Computed values

Within r2SCAN on r2SCAN+rVV10 geometries, a surface Ga atom (bonded to 3 N, and to F of the adsorbate; 0.2 Å below the adsorbate-free surface's top heavy atom) beside reacted hexafluoroacetylacetone (enol) (split into C5HF6O2 (on Ga and N) and H (on N)) on pristine GaN(10-10) (coverage 1.01 per nm²) (remark: other products may be lower) is found to have a ground-state q_Bader(Ga) of 1.66 e and a QTAIM charge of Ga in the presence of the core hole, including the hole's charge of 1.97 e.